Q: What does BEEF-vdW give for KBrF2 (space group P6_3/mmc) (on the lattice of RbBrF2) (remark: without LO-TO splitting)?
A: The top zone-centre optical mode is 450 1/cm.